Compound  Symmetry  Case  Theory  Remark  Calculated band gap [eV]  observed
orthorhombic TiSiGe  Pnma, No. 62  -  PBE  -  0.00  -
NaTiSi2O6  C2/c  -  SCAN  doubtful: the gap is so narrow that the bands may be crossed or inverted  0.03  -
L12 MnZn$_3$  -  FM state  r²SCAN  -  0.00  -
ZrSi2  Cmcm  -0.5% biaxial strain in the (001) plane  r²SCAN  -  0.00  unstrained ZrSi2 (Cmcm): band gap = 0 eV (metallic, no gap)
In2GaAlO6  Cm  -  HSE06@PBE  -  3.42  -
orthorhombic Al$_3$P$_2$As  Imm2, No. 44  under uniaxial strain of -1% in the [001] direction  PBEsol  -  1.31  -
trigonal LaYO$_3$  P3m1, No. 156  under uniaxial strain of +1% in the [11$\bar{2}$0] direction  PBEsol  -  3.99  -
La4O4SSe  P2/m  +3.6% biaxial strain in the (001) plane  HSE06  -  3.49  -
trigonal Ru$_2$RhPt  P3m1, No. 156  under uniaxial strain of -2.4% in the [1$\bar{1}$00] direction  revTPSS  -  0.00  -
trigonal In$_2$Ga$_2$S$_2$TeSe  P3, No. 143  -  HSE06  -  0.74  -
rocksalt NaF  Fm$\bar{3}$m, No. 225  -  GW (G0W0@PBE)  -  11.08  band gap = 11.9 eV
β-Mg$_2$P$_2$O$_7$  C2/m, No. 12  ε$_{biax}$ = +1.6% in the (001) plane  PBE0@PBE  -  8.04  -